Calculated properties

Crystal & Theory & Work of separation per unit area [J/m2] & Shortest interatomic distance across the interface [Å] & Interfacial dipole energy [eV] \\
\hline
SrF2(110) [Fm-3m]/CoF2(100) [P4_2/mnm] junction & r²SCAN+rVV10 & 0.516 & 1.96 & -1.65 \\